Simulation summary

[r2SCAN] MoCu₂Al₆ (P3̄m1), W incorporated on the Mo sublattice, site fraction 1/4: DOS within ~0.4 eV of EF = 0.380 states/eV per atom
[rMS-RPBEl] (001)-oriented ordered Sc₀.₆Ga₀.₄N surface (Immm), 7.7 Å slab: electron affinity = 2.5 eV
[HSE06] arsenic(III) selenide (C2/m), Nb incorporated on the As sublattice (3-fold site), site fraction 1/12: theoretical largest Eg near the Fermi energy = 0.373 eV, theoretical electronic gap between occupied and empty levels = 0.000 eV [observed: undoped As2Se3 (amorphous): optical gap 1.76 eV (300 K, liquid quenched)]
[PET-OMat-S (machine-learned potential)] wurtzite-derived Zn₂PN₃, As incorporated on the N sublattice (next to 1 P), site fraction 1/18: energy of substitution = 3.1 eV
[r2SCAN] MgZr₂Au₃ (P4/mmm): volume = 19 Å3/atom
[PBEsol] Y₂C₂Se (P1̄): DOS within ~0.4 eV of EF = 0.295 states/eV per atom
[N12] (110)-oriented LuAlSi surface (Cmcm), 14.7 Å slab (remark: doubtful: it includes the strain energy of another functional's geometry): specific surface energy = 1.9 J/m²
[r2SCAN] Mg₃Zr₂TaZn₃Sn₃ (P1̄): isotropic aggregate VP = 4.829 km s⁻¹, vt (polycrystal) = 2.813 km s⁻¹, Debye temperature (elastic) = 348.1 K
[HSE06+D3(BJ)] Hf₃Zr₂SSe₉ (P3m1), neutral Zr-site vacancy (site 2 of 2), 45-atom host supercell (remark: doubtful: the moment doesn't fit the electron count, so bands are partly filled on this k-mesh): theoretical electronic gap between occupied and empty levels = 0.000 eV, cell spin magnetic moment = 2.999 Bohr magnetons, max. atomic spin moment ms = 0.336 Bohr magnetons
[PBEsol] (101)-oriented Ru₂ZnAl₃ surface (P4/mmm), 11.7 Å slab: work function φ = 4.0 eV
[HSE06] GaGeO₃ (P3̄1m) (remark: doubtful: it includes the strain energy of another functional's geometry): formation energy per atom = -1.8 eV atom⁻¹
[r2SCAN+SOC] (112̄0)-oriented La₃P₂S surface (P3̄m1), 4.2 Å slab: DOS within ~0.2 eV of EF = 0.391 states/eV per atom
[PBEsol] lithium sulphate (Cmcm), neutral Li antisite on the S site, 42-atom host supercell: cell spin magnetic moment = 5 Bohr magnetons, max. atomic spin moment ms = 1.222 Bohr magnetons
[r2SCAN+rVV10] NaTl₂MnCl₆ (I4/m): max. atomic spin moment ms = 3.717 Bohr magnetons
[PBEsol] InCu3O2 (Cmce), (110) surface, 4.6 Å film: theoretical energy gap = 0.9 eV
[r2SCAN] (100)-oriented Pd₄Au₄Ag surface (I4/mmm), 4.2 Å slab: work function φ = 5.2 eV